Relaxed structures from a DFT study of a free-standing (101) film of 8 cation layers cut from polar orthorhombic (Pca21) HfO2; polar axis c, with 1 × (O replaced by 2 F) on each face per 36 Å² cell

They can include metastable forms, forms that only their symmetry keeps from distorting, and reference structures, such as a clean host or a free molecule. Many lattices were held, and may come from another functional. Learned potentials proposed many of the starting structures, and made any amorphous part.

A film (4 F, 16 Hf and 30 O atoms), relaxed in r2SCAN+rVV10:
50
Lattice="5.0147 0 0 0 7.2581 0 0 0 30.3" pbc="T T F"
F 1.389 6.882 7.006
F 2.957 4.517 8.604
O 0.022 1.84 8.667
Hf 1.25 0.143 8.839
O 2.448 1.849 8.876
Hf 1.219 3.452 9.141
O 0.451 5.408 9.276
O 2.996 6.918 9.866
Hf 3.763 1.646 10.379
Hf 3.805 5.221 10.54
O 0.429 0.45 10.799
O 4.997 3.332 10.792
O 2.491 3.554 10.808
O 3.011 1.132 12.239
O 5.004 5.484 12.223
O 2.504 5.648 12.36
Hf 1.253 3.799 12.526
Hf 1.239 0.048 12.611
O 0.545 1.989 13.121
O 3.067 3.495 13.562
Hf 3.744 5.449 14.06
Hf 3.739 1.681 14.176
O 4.997 7.116 14.324
O 0.559 4.395 14.417
O 2.49 7.242 14.459
O 4.997 2.029 15.843
O 3.065 4.875 15.884
O 2.489 2.154 15.976
Hf 1.231 0.33 16.125
Hf 1.237 3.821 16.241
O 0.558 5.775 16.737
O 3.053 0.022 17.178
Hf 3.745 1.964 17.689
Hf 3.76 5.471 17.775
O 5.01 3.622 17.94
O 0.504 0.881 18.061
O 2.496 3.786 18.079
O 2.936 1.56 19.502
O 4.996 5.717 19.493
O 2.487 5.939 19.508
Hf 1.296 4.05 19.76
Hf 1.255 0.367 19.922
O 0.486 2.352 20.433
O 2.959 3.862 21.02
Hf 3.724 5.818 21.16
O 4.953 0.163 21.425
Hf 3.755 1.868 21.462
O 2.527 0.173 21.635
F 0.448 4.754 21.697
F 3.888 2.392 23.294
